Calculated properties

the transition state for diffusion of H into the Al/Ru-terminated RuAl(110) surface, the most weakly bound atom of an adsorbed layer of 10.5 H atoms/nm² (8 per cell), with the others left on the surface, between its most stable site on the surface and that up to 2.15 Å deep / rev-vdW-DF2 / h_H above the clean-surface top atomic plane: -0.81 angstrom / H–Ru nearest-neighbour distance: 1.65 angstrom / H–Al nearest-neighbour distance: 1.96 angstrom / r(H···H) to the closest other H in the layer: 2.94 angstrom / Bader effective charge of H: -0.46 e
interstitial hydrogen just below the Co/Si-terminated (110) surface of CoSi2, 9.9 H/nm² adlayer (8 per cell), weakest-bound atom placed in its most stable position 2.15 to 4.3 Å beneath the surface, all others adsorbed / rev-vdW-DF2 / h_H above the clean-surface top atomic plane: -3.09 angstrom / H–Co nearest-neighbour distance: 1.47 angstrom / r(H···H) to the closest other H in the layer: 4.80 angstrom / Bader effective charge of H: -0.24 e
one hydrogen atom incorporated on the rhodium sublattice of RhAl at 2.3 Å below the Al/Rh-terminated (110) face, H in a side position in the vacancy, including vacancy formation / rev-vdW-DF2 / h_H above the clean-surface top atomic plane: -2.10 angstrom / H offset from the lattice site: 1.31 angstrom / H–Rh nearest-neighbour distance: 1.65 angstrom / Bader effective charge of H: -0.42 e / greatest distance moved by a host atom: 0.13 angstrom
substitutional H at the Pt site 1.0 Å below the Si-terminated PtSi(011) surface, axes b < a < c, H sits at the side of the vacancy, whose formation is included / rev-vdW-DF2 (remark: metastable, as the impurity lies lower away from the site) / h_H above the clean-surface top atomic plane: 0.04 angstrom / H offset from the lattice site: 1.96 angstrom / H–Si nearest-neighbour distance: 1.70 angstrom / H–Pt nearest-neighbour distance: 1.80 angstrom / Bader effective charge of H: -0.36 e / greatest distance moved by a host atom: 0.38 angstrom
CsCl-type RuSi(110) slab with one H-for-Si substitution 4.2 Å below its Ru/Si-terminated surface, H in a side position in the vacancy, including vacancy formation / rev-vdW-DF2 / h_H above the clean-surface top atomic plane: -3.77 angstrom / H offset from the lattice site: 0.96 angstrom / H–Ru nearest-neighbour distance: 1.73 angstrom / Bader effective charge of H: -0.09 e / greatest distance moved by a host atom: 0.12 angstrom
Si-terminated TaSi2(10-12) slab with H substituted at one Si site 4.2 Å below the surface, H in a side position in the vacancy, including vacancy formation / rev-vdW-DF2 / h_H above the clean-surface top atomic plane: -3.39 angstrom / H offset from the lattice site: 1.08 angstrom / H–Ta nearest-neighbour distance: 1.90 angstrom / Bader effective charge of H: -0.38 e / greatest distance moved by a host atom: 0.12 angstrom
the transition state for diffusion of H into the Mo(110) surface, the most weakly bound atom of an adsorbed layer of 10.7 H atoms/nm² (6 per cell), with the others left on the surface, between its most stable site up to 2.15 Å deep and that 2.15 to 4.3 Å deep / rev-vdW-DF2 / h_H above the clean-surface top atomic plane: -2.11 angstrom / H–Mo nearest-neighbour distance: 1.77 angstrom / r(H···H) to the closest other H in the layer: 3.63 angstrom / Bader effective charge of H: -0.46 e